DFT results

## (2×1)-reconstructed Si0.5Ge0.5(100) surface with each dimer atom terminated by one chlorine atom, etch step (*Ge)2SiCl2 + Cl2(g) → (*Ge)SiCl3 + *GeCl (Cl2 breaking the Si-Ge back bond; once the site has reacted with 1 Cl2), cleavage of the 2.43 Å bond of the Si initially coordinated by Cl at 2.03 and 2.09 Å and Ge at 2.37 and 2.43 Å, cell area 1.22 nm²
r²SCAN+rVV10 results
remark: includes the strain of a crowded layer; one random arrangement of the alloy; so low a frequency is only rough
TS imag. freq. (lower limit): 72 cm-1

## SiO2(101) (α-cristobalite, 4.9 single silanols/nm²), reaction O-Al(OH)(OiPr)* + H2O → O-Al(OH)2* + iPrOH (co-reactant's ligand exchange; following O-H* + AlMe2(OiPr) → O-AlMe(OiPr)* + CH4 and then O-AlMe(OiPr)* + H2O → O-Al(OH)(OiPr)* + CH4; the grafted Al is bonded to one O and one OH of the surface), simulation cell of area 1.63 nm²
r²SCAN+rVV10 results
lower bound on the imaginary barrier frequency ω‡: 584 cm-1